[r2SCAN+rVV10] GaAs(110) + 1.5 Br/nm² (adsorbed on the bare surface), in-plane supercell area: 1.35 nm2 (remark: from a provisional projection): mean ICOHP of the intact As–Ga back bonds before modification, for surface As bonded to 1 Br of the added atoms = -5.25 eV, ⟨ICOHP⟩ of intact As–Ga backbonds, after modification, surface As with 1 added Br = -4.69 eV